[r²SCAN] OsLaGe3 (I4mm, tetragonal): lattice constant a = 4.452 Å, lattice constant c = 10.18 Å
[r²SCAN] TiCu4 (I4/m): lattice constant a = 5.803 Å, lattice constant c = 3.658 Å, density = 8.145 g/cm³, mean distance to the nearest neighbour = 2.575 Å, shortest distance between two atoms = 2.570 Å; vs experiment: a = 5.84, c = 3.62 Å (α, D1a, MoNi4 type)
[r²SCAN] IrSr4O6 (R-3c, rhombohedral), oxygen-site bromine (Br_O), 1 in 24: lattice constant a = 9.867 Å, lattice constant c = 12.02 Å, mean distance from the doped site to its nearest neighbour = 2.492 Å, change in volume per atom = 3.400 %
[r²SCAN] Al4InAu3Ca2 (P-4m2, tetragonal), indium-site germanium (Ge_In), 1 in 4: lattice constant a = 4.344 Å, lattice constant c = 10.90 Å, mean distance from the doped site to its 4 nearest neighbours = 2.573 Å, change in volume per atom = -0.919 %
[r²SCAN] PtZrSSe3, zirconium-site yttrium (Y_Zr) in a sheet, 1 in 6: lattice constant a = 3.715 Å, lattice constant b = 6.179 Å, height between the outermost atoms = 3.290 Å, mean distance from the doped site to its 6 nearest neighbours = 2.787 Å, change in area per atom = 0.592 %
[r²SCAN] TiNiGe2 (P4/nmm): lattice constant a = 3.691 Å, lattice constant c = 8.496 Å, density = 7.224 g/cm³, mean distance to the nearest neighbour = 2.512 Å, shortest distance between two atoms = 2.366 Å
[r²SCAN] P4N3Cl11 (R3, rhombohedral): lattice constant a = 10.82 Å, lattice constant c = 14.51 Å
[r²SCAN] RhV8 (I4/mmm, tetragonal), vanadium-site iron (Fe_V) (next to 8 V), 1 in 24: lattice constant a = 8.884 Å, lattice constant c = 2.978 Å, mean distance from the doped site to its 8 nearest neighbours = 2.534 Å, change in volume per atom = -1.132 %
[r2SCAN+D3(BJ)] Mo2VS3Se3 (Cm): lattice constant a = 15.45 Å, lattice constant b = 3.243 Å, lattice constant c = 7.300 Å, density = 5.633 g/cm³, mean distance to the nearest neighbour = 2.412 Å, β of the conventional cell = 111.8 °
[r²SCAN] InAg2AuCa4 (R-3m, rhombohedral), calcium-site lanthanum (La_Ca) (14-fold site), 1 in 16: lattice constant a = 5.247 Å, lattice constant c = 25.71 Å, mean distance from the doped site to its 14 nearest neighbours = 3.438 Å, change in volume per atom = 0.883 %
[GGA-PBEsol] MnFeSi2 (Fm-3m), Sb substituting for Si, 1 in 16: lattice constant a = 5.547 Å, mean distance from the doped site to its 8 nearest neighbours = 2.465 Å, change in volume per atom = 2.836 %
[HSE06] BiIn2NaI6 (R3, rhombohedral): lattice constant a = 8.507 Å, lattice constant c = 21.52 Å